First-principles data

Within PBEsol, LiFeAs (space group P4/nmm) (in the MnFeAs lattice) is found to have a net magnetization of 0.0 μB/atom.
Ba2FeNbO6 (space group P4/mmm) was studied in PBE, where its net magnetization equals 0.4 μB/atom.
Ba5V4O15 (space group P-3m1) was studied in PBE+U, where its net magnetization equals 0.0 μB/atom.
Fe3Co2Ni (space group P4/mmm) (under +3.6% shear between [100] and [001]) was studied in r2SCAN, where its net magnetization equals 2.2 μB/atom.
Within PBEsol, MoCr3O8 (space group P2/m) (-0.8% [001] uniaxial strain) is found to have a net magnetization of 0.6 μB/atom.
Within PBE, CsCl-type DyAl is found to have a net magnetization of 2.4 μB/atom.
Within MS2, CoCu2Al2 (space group R3m) is found to have a net magnetization of 0.3 μB/atom.
Within PBE+U, Gd4EuGeSi2 (space group I4/mcm) is found to have a net magnetization of 4.7 μB/atom.
Within PBEsol, ZrVO4 (space group Pmc21) (spins ferromagnetic) is found to have a net magnetization of 0.2 μB/atom.
Within WC, IrCo (space group R-3m) is found to have a net magnetization of 0.0 μB/atom.
Within LAK, Sr2TiMnO6 (space group P4/mmm) (remark: not the ground state) is found to have a net magnetization of 0.3 μB/atom.
Within PBE+U, Ba2LuVO6 (space group Fm-3m) is found to have a net magnetization of 0.0 μB/atom.
Within LDA, MnGaSe2I (space group P2/m) (remark: not the ground state) is found to have a net magnetization of 0.9 μB/atom.
Within SCAN, CrWN2 (space group P-6m2) (remark: not the ground state) is found to have a net magnetization of 0.5 μB/atom.
Mn2FeCo (space group Pmmm) (biaxial ε∥ = +1.5%, (001) plane) was studied in PBE, where its net magnetization equals 1.7 μB/atom.
Ta2NbMoCo8 (space group P3m1) was studied in PBE (remark: doubtful), where its net magnetization equals 0.4 μB/atom.
CoBi2GeO6 (space group R3) (-2.25% biaxial strain in (0001), no Poisson relaxation) was studied in PBE, where its net magnetization equals 0.3 μB/atom.
K4Cu3NiF12 (space group Im-3m) was studied in r2SCAN, where its net magnetization equals 0.1 μB/atom.
Within PBE, ordered MnS0.5Se0.5 (space group P3m1) (+1.6% biaxial strain in (10-10), no Poisson relaxation) (remark: not the ground state) is found to have a net magnetization of 2.5 μB/atom.
Within r2SCAN, CoAgCuPd (space group P3m1) is found to have a net magnetization of 0.5 μB/atom.
A 2D sheet of V2SiO2 was studied in RPBE, where its net magnetization equals 0.6 μB/atom.
Within PBE, SrAsFeMnO6 (space group R3) (remark: not the ground state) is found to have a net magnetization of 0.8 μB/atom.
Within WC, full-Heusler CrCo2Si is found to have a net magnetization of 1.0 μB/atom.
spinel CoRh2O4 (P = 6 GPa) was studied in r2SCAN, where its net magnetization equals 0.4 μB/atom.